Simulation summary

Compound, Space group, System, Method, Remark, Result
Si adatom on the Si-terminated (010) surface of CrB-type ZrSi, -, "lowest-energy termination, no surface reconstruction", PBEsol + transition-state theory with r2SCAN vibrations, the same calculation in r2SCAN missed its lab check on pure metals' adatoms, "decimal logarithm of the defect diffusivity in cm²/s for surface migration across [001] at 300 °C -10.2; log10 [δ_sD_s (cm³/s)] across [001], 100 °C, stoichiometric compound -30.4; log10 [δ_sD_s (cm³/s)] across [001], 300 °C, stoichiometric compound -23.1; log10 [δ_sD_s (cm³/s)] across [001], 400 °C, stoichiometric compound -21.1"
intermetallic AuAl, "P2_1/m, monoclinic", "gold–aluminum divacancy, beta = 92°", RPBE + transition-state theory with r2SCAN vibrations, the same calculation in r2SCAN missed its lab check on diffusion in compounds; a lower path may exist, log10 of the defect diffusion coefficient along the b axis in cm²/s at 300 °C -5.1
Mo vacancy on Al/Mo-terminated A15 Mo3Al(100), -, "lowest-energy termination, no surface reconstruction", PBEsol + transition-state theory with r2SCAN vibrations, the same calculation in r2SCAN missed its lab check on pure metals' adatoms; a lower path may exist; this ideal face wouldn't be stable in equilibrium, "defect diffusion coefficient at 300 °C along the slower of two perpendicular surface axes (log10 of the value in cm²/s) -27.4; log10 δD (surface mass transport, cm³/s, 100 °C, slower of two perpendicular surface axes, stoichiometric crystal) -63.7; log10 δD (surface mass transport, cm³/s, 300 °C, slower of two perpendicular surface axes, stoichiometric crystal) -44.7; log10 δD (surface mass transport, cm³/s, 400 °C, slower of two perpendicular surface axes, stoichiometric crystal) -39.4"
Al monovacancy on the mixed Al–Zr termination of L1_2-ordered Al3Zr(100), -, "lowest-energy termination, no surface reconstruction", PBEsol + transition-state theory with r2SCAN vibrations, the same calculation in r2SCAN missed its lab check on pure metals' adatoms, "base-10 logarithm of the defect diffusion coefficient (cm²/s) at 300 °C -24.2; base-10 logarithm of the surface mass-transport coefficient δD in cm³ s⁻¹ at 100 °C, stoichiometric material -67.1; base-10 logarithm of the surface mass-transport coefficient δD in cm³ s⁻¹ at 300 °C, stoichiometric material -46.8; base-10 logarithm of the surface mass-transport coefficient δD in cm³ s⁻¹ at 400 °C, stoichiometric material -41.2"
hafnium silicide (HfSi2), "Cmcm, orthorhombic", interstitial Hf, PBEsol + transition-state theory with r2SCAN vibrations, the same calculation in r2SCAN missed its lab check on diffusion in compounds; its lowest form is Hf on Si's site plus Si interstitial; a lower path may exist, "lg D of the migrating defect in the [001] direction (c axis), D in cm² s⁻¹, 300 °C -11.4"
intermetallic Al6Re, "Cmcm, orthorhombic", Re vacancy, PBEsol + transition-state theory with r2SCAN vibrations, the same calculation in r2SCAN missed its lab check on diffusion in compounds; a lower path may exist; may not be converged with the cell's size, log10 of the defect diffusion coefficient along the b axis in cm²/s at 300 °C -36.7
Cu vacancy on Al/Cu-terminated D513 Cu2Al3(10-10), -, "lowest-energy termination, no surface reconstruction", PBEsol + transition-state theory with r2SCAN vibrations, the same calculation in r2SCAN missed its lab check on pure metals' adatoms; its lowest form is Cu vacancy plus Al on Cu's site plus Cu on Al's site; this ideal face wouldn't be stable in equilibrium, log10[Dd (cm²/s)] along [010] at T = 300 °C -14.9
the Ru vacancy on Si-terminated CsCl-type RuSi(111), -, "ideal cut, lowest-energy termination", PBEsol + transition-state theory with r2SCAN vibrations, the same calculation in r2SCAN missed its lab check on pure metals' adatoms; this ideal face wouldn't be stable in equilibrium, "base-10 logarithm of the defect diffusion coefficient (cm²/s) at 300 °C -24.2; base-10 logarithm of the surface mass-transport coefficient δD in cm³ s⁻¹ at 100 °C, stoichiometric material -57.7; base-10 logarithm of the surface mass-transport coefficient δD in cm³ s⁻¹ at 300 °C, stoichiometric material -41.4; base-10 logarithm of the surface mass-transport coefficient δD in cm³ s⁻¹ at 400 °C, stoichiometric material -36.9"
intermetallic Cu3Al, "Pmmn, orthorhombic", "interstitial Cu, cell chosen so that a < b", r2SCAN + transition-state theory with r2SCAN vibrations, this method missed its lab check on diffusion in compounds; the barrier is too low for transition-state theory, "log10(D_defect,a / cm² s⁻¹) at 300 °C -3.2"
rhodium vacancy at the silicon-terminated (011) face of RhSi in the MnP structure, -, "lowest-energy termination, no surface reconstruction", PBEsol + transition-state theory with r2SCAN vibrations, the same calculation in r2SCAN missed its lab check on pure metals' adatoms; a lower path may exist, "log10[Dd (cm²/s)] along [100] at T = 300 °C -17.8; log10 of the surface mass-transport diffusivity δD (cm³/s) at 100 °C along [100], stoichiometric crystal -54.7; log10 of the surface mass-transport diffusivity δD (cm³/s) at 300 °C along [100], stoichiometric crystal -38.1; log10 of the surface mass-transport diffusivity δD (cm³/s) at 400 °C along [100], stoichiometric crystal -33.5"
Al vacancy on Al-terminated θ-CuAl2(211), -, "lowest-energy termination, no surface reconstruction", r2SCAN + transition-state theory with r2SCAN vibrations, this method missed its lab check on pure metals' adatoms; this ideal face wouldn't be stable in equilibrium, "log10[Dd (cm²/s)] along [-111] at T = 300 °C -5.3; log10 of the surface mass-transport diffusivity δD (cm³/s) at 100 °C along [-111], stoichiometric crystal -20.5; log10 of the surface mass-transport diffusivity δD (cm³/s) at 300 °C along [-111], stoichiometric crystal -16.7; log10 of the surface mass-transport diffusivity δD (cm³/s) at 400 °C along [-111], stoichiometric crystal -15.6"
Al5W, P6322, Al on W's site paired with one W vacancy, PBEsol + transition-state theory with r2SCAN vibrations, the same calculation in r2SCAN missed its lab check on diffusion in compounds; its lowest form is Al vacancy plus 2 × Al on W's site, log10 of the defect diffusivity in the basal plane in cm²/s at 300 °C -38.0